| Formula | System | Functional | Remark | Shortest bond from adsorbate O to surface Zr [Å] | Shortest bond from adsorbate C to surface O [Å] | Largest change in C-O bond length on adsorption [Å] | Largest change in C-C bond length on adsorption [Å] | Largest change in C-H bond length on adsorption [Å] |
|---|---|---|---|---|---|---|---|---|
| benzaldehyde adsorbed on hydroxylated monoclinic ZrO2(-111), with 4.5 bridging OH per nm² | adsorbed without dissociation, 0.75/nm² | r²SCAN+rVV10 | a bond of the surface opens | 2.08 | 1.51 | 0.121 | 0.049 | -0.010 |